RPBE ΔSCF on r2SCAN+rVV10 geometries run on bare Ir(111), surface Ir atom (bonded to 9 Ir, and to Cl of the adsorbate; level with the adsorbate-free surface's top heavy atom; one of 6 alike) beside the adsorbed product of the step TiCl3* → TiCl2* + Cl* (earlier: TiCl4 dissociates at its bond to Cl), coverage 0.98 per nm² (remark: its lab check passed, but had no case like this; the product may have lower forms) finished: binding energy of the Ir 4f7/2 photoemission line (zero at the Fermi level, calibrated using one measured line) = 60.47 eV, Ir 4f7/2 core-level shift with respect to the substrate line = -0.34 eV